Simulation summary

r²SCAN predicts that Zr₂ZnGa in P4/mmm has a per-atom electron population of the occupied Ga(4p) states of 2.6 and an E_F-referenced center of mass of the occupied Ga 4p partial DOS of -2.53 eV.

r2SCAN+rVV10 gives C₆H₄CuN₄O₂ in P2₁/c a second-order elastic constant C44 of 16.6 GPa, a second-order elastic constant C55 of 8.9 GPa, a second-order elastic constant C66 of 11.3 GPa, a second-order elastic constant C15 of -3.0 GPa, a second-order elastic constant C25 of 3.9 GPa and a second-order elastic constant C35 of -3.1 GPa.

r²SCAN predicts that Ni₄Zn₅ in I4/mmm has a width of the energy range where the principal components of Re ε differ in sign of 0.00 eV and an average interband ε₂ between 800 and 2500 nm of 35.

r2SCAN+rVV10 gives La₆AuAs₅ in C2/m a bulk modulus B_0 of 70 GPa.

HSE predicts that HfZr₂Ni₄Sb₄ in I4̄2m has a calculated minimum direct band gap of 1.38 eV, a calculated SOC-corrected band gap of 0.82 eV and a calculated SOC-corrected minimum direct gap of 1.33 eV.

r²SCAN predicts that Sr₈Ca₂Mg in C2/m has a second-order elastic constant C46 of -3.8 GPa.

r2SCAN+rVV10 predicts that Ge2S3 in Pnma has an n-type DOS effective mass of 2.2 m0, an electron effective density of states (Nc) at 300 K of 8.3e+19 cm⁻³, a CB1–CB2 separation of 0.00 eV, a hole effective mass of 0.70 m0, a hole DOS mass m_dh of 1.2 m0 and a valence-band effective DOS at 300 K of 3.3e+19 cm⁻³.

r²SCAN predicts that Sc₄AuGaO in Cmcm has a Sc-3d N(E_F) per eV per Sc atom of 0.36, an Au-5d N(E_F) per eV per Au atom of 0.028, a Ga-4s N(E_F) per eV per Ga atom of 0.004, a Ga-4p N(E_F) per eV per Ga atom of 0.18 and an O-2p N(E_F) per eV per O atom of 0.012.

r2SCAN+rVV10 predicts that KAgHoCl5 in C2/c has an energy separation between the two highest valence bands of 0.02 eV.

r²SCAN predicts that HoPtGe in Pnma has a real part of the dielectric function at 633 nm of 3.0 and an optical dielectric constant (imaginary part, 633 nm) of 14.

r2SCAN+rVV10 gives CrUS₄ in P2/m an in-plane hole effective mass of 13 m0, a hole DOS mass m_dh of 11 m0, a valence-band effective DOS at 300 K of 9.4e+20 cm⁻³, a splitting between the top valence band and the next same-spin band of 0.28 eV and an energy distance to the opposite-spin VBM of 0.31 eV.

r²SCAN gives YMo₃B₇ in Pnma a shear modulus μ of 198 GPa, a modulus of elasticity in tension of 475 GPa, a transverse contraction ratio of 0.20, a volumetric mass density of 6.85 g/cm³, a bulk modulus under hydrostatic loading of 263 GPa and an A^U of 0.12.

r²SCAN predicts that Sr₂Pb in Pnma has an average electron effective mass of 0.10 m0.

r²SCAN predicts that Ti₃Ni₂IrGa₃ in P6̄2m has a ΔH_f of -0.62 eV atom⁻¹.

r²SCAN predicts that MnPd3 in I4/mmm has a principal component of the electric field gradient at the manganese site of -0.08 ×10²¹ V/m², a η of the EFG at Mn of 0.00, a Mn NQCC (absolute value) of 0.675 MHz and a highest zero-field quadrupole resonance frequency of the Mn nuclei of 0.203 MHz.

r²SCAN predicts that La₂CdPdO₆ in P2₁/c has an n-type DOS effective mass of 2.9 m0, an electron effective density of states (Nc) at 300 K of 1.2e+20 cm⁻³, a CB1–CB2 separation of 0.00 eV, a hole effective mass of 2.8 m0, a hole DOS mass m_dh of 4.5 m0 and a valence-band effective DOS at 300 K of 2.4e+20 cm⁻³.